Calculated properties

Within DFT (r2SCAN), the La₄ZnO₄TeSe₂(107) surface (space group I4̄m2) (remark: may be polar) is found to have a surface energy of 0.69 J/m².
Within DFT (r2SCAN), the PdGa₅Al₃O₁₄(010) surface (space group Cm) is found to have a surface energy of 2.00 J/m².
Within DFT (r2SCAN), the Au₅Zn(101̄4) surface (space group R32) is found to have a surface energy of 0.83 J/m².
the HfCo₅(100) surface (space group F4̄3m) was studied in DFT (r2SCAN), where its surface energy equals 2.49 J/m².
the rubidium metatitanate(001) surface (space group Cmce) was studied in DFT (r2SCAN), where its surface energy equals 0.32 J/m².
Within DFT (r2SCAN), the Zr₂Fe₂GeSi(012) surface (space group Pmn2₁) is found to have a surface energy of 2.29 J/m².
the CdAl₂SiP₄(110) surface (space group Pmn2₁) was studied in r2SCAN+rVV10, where its surface energy equals 0.92 J/m².
Within DFT (r2SCAN), the TiCr₂(210) surface (space group Fd3̄m) (NM calculation) is found to have a surface energy of 3.37 J/m².
The (011) surface of Ba3B2N4 (space group P212121) (another cut) was studied in DFT (r2SCAN) (remark: perhaps lowered by a distortion), where its surface energy equals 0.87 J/m².
the TiCo₅(001) surface (space group P4/mmm) was studied in DFT (r2SCAN), where its surface energy equals 2.40 J/m².
the Ca₂La₃Ge₃(101̄2) surface (space group P6₃/mcm) was studied in DFT (PBEsol), where its surface energy equals 0.84 J/m².
Within DFT (r2SCAN), the Bi₂GeO₅(111) surface (space group Cmc2₁) is found to have a surface energy of 0.87 J/m².